First-principles data

H interstitial near the amorphous ZrO2/amorphous Al2O3 interface, on the a-ZrO2 side, 1.9 Å from interface 2, bonds: 1 O at charge +1, 2 Zr at charge -1 | HISS (remark: one site in one model; a metastable level in HSE06; the H stays a proton, with its electrons on the stack's own atoms; the same calculation in HSE06 missed its lab check) | thermodynamic transition level ε(0/-1) relative to the valence band maximum of amorphous ZrO2 4.10 eV